Computed values

When a random distribution of Sb on the Al sublattice of CuAl2 (I4/mcm) (concentration 4% on the aluminum sublattice, 2.9 per 100 sites overall) is calculated with PBEsol, the typical Sb–Sb nearest-neighbor distance is 4.94 Å, the typical shortest Sb–Cu distance for each Sb atom is 2.64 Å, the typical shortest Sb–Al distance for each Sb atom is 2.76 Å, the typical Cu–Cu nearest-neighbor distance is 2.42 Å, the typical shortest Cu–Al distance for each Cu atom is 2.53 Å and the typical Al–Al nearest-neighbor distance is 2.71 Å.

We ran PBEsol on a random distribution of Sb on the Si sublattice of CoSi2 (Fm-3m) (concentration 4% on the silicon sublattice, 2.9 per 100 sites overall) and found that its typical Sb–Sb nearest-neighbor distance is 4.21 Å, its typical shortest Sb–Co distance for each Sb atom is 2.40 Å, its typical shortest Sb–Si distance for each Sb atom is 2.74 Å, its typical Co–Co nearest-neighbor distance is 3.71 Å, its typical shortest Co–Si distance for each Co atom is 2.27 Å and its typical Si–Si nearest-neighbor distance is 2.63 Å.